{"formula": "Si", "case": "indium on a lattice site adjacent to an oxygen interstitial, charge 0, spin 1/2, about Cs symmetry, nucleus: Si with 3 Si at 2.32 to 2.35 Å and 1 In at 2.53 Å, 3.79 Å from the atom with the most spin", "xc": "DFT-HSE06", "remark": "the isotropic part lacks core polarization", "principal ²⁹Si hyperfine value (smallest in size) [MHz]": -30.0, "principal ²⁹Si hyperfine value (middle in size) [MHz]": -31.5, "principal ²⁹Si hyperfine value (largest in size) [MHz]": -80.9}
{"formula": "4H-SiC", "case": "substitutional boron on the carbon site adjacent to substitutional fluorine on the carbon site, 4H polytype, charge +1, spin 1/2, on the quasi-cubic site of C and the quasi-cubic site of C, about C1 symmetry, nucleus: Si with 2 C at 1.83 to 1.84 Å and 1 B at 1.87 Å, 3.42 Å from the atom with the most spin", "xc": "DFT-HSE06", "remark": "this charge is never the stable one; the isotropic part lacks core polarization", "principal ²⁹Si hyperfine value (smallest in size) [MHz]": -17.1, "principal ²⁹Si hyperfine value (middle in size) [MHz]": -17.6, "principal ²⁹Si hyperfine value (largest in size) [MHz]": -69.1}
{"formula": "beta-Si3N4", "case": "nitrogen vacancy, charge -2, spin 1/2, on the N site with 3 Si at a mean 1.74 Å, about Cs symmetry, nucleus: Si with 4 N at 1.71 to 1.75 Å, 5.19 Å from the atom with the most spin, mean of 2 alike", "xc": "DFT-HSE06", "remark": "the isotropic part lacks core polarization", "principal ²⁹Si hyperfine value (smallest in size) [MHz]": -53.3, "principal ²⁹Si hyperfine value (middle in size) [MHz]": -53.5, "principal ²⁹Si hyperfine value (largest in size) [MHz]": -61.2}